Simulation summary

With LAK on r²SCAN geometries, we obtain for a Ga atom (neighbours O at 1.85, 1.86 and 1.93 Å; H at 1.54 Å; nearest metal Zn at 3.15 Å; 1.54 Å from the defect) at an O vacancy holding one H (charge +1; as H on metal; the missing O was bonded to 2 Ga and 2 Zn; nearest metals Ga at 1.7 Å, Zn at 2.5 Å, Zn at 2.7 Å, Zn at 3.4 Å and Ga at 3.6 Å) in Ga-Zn-O in the amorphous phase (Ga:Zn at. ratio 1:2) (remark: such values missed their lab check; a learned potential made the glass; includes a lasting rearrangement of the glass) a quadrupole coupling C_Q of ⁷¹Ga of -28.4 MHz and a field-gradient asymmetry η of 0.36.